Calculated properties

Within r2SCAN, HfZrTi2N4 (space group C2/m) is found to have a lattice parameter along the a axis of 10.27 Å, a cell parameter along the b axis of 3.126 Å and a cell length c of 5.416 Å. Within revPBE, a neutral vacant Ga site (site 2 of 6) in Ga6AlAs7 (space group Cm, no. 8) (calculated in a cell of 42 atoms) is found to have a theoretical widest gap in the density of states around EF of 0.457 eV and a theoretical gap between the highest occupied and lowest unoccupied levels of 0.000 eV. A neutral O interstitial in Se (space group P3121) (27-atom cell) was studied in PBE+D3(BJ), where its theoretical widest gap in the density of states around EF equals 0.441 eV and its theoretical gap between the highest occupied and lowest unoccupied levels equals 0.441 eV. When undoped Se (P3121) is measured, the band gap is 1.85 eV (300 K). Within WC, a slab model of the (111) surface of rubidium sulfide (approximately 9 Å thick, with Na on the outermost Rb sites) is found to have a theoretical minimum direct band gap of 1.940 eV.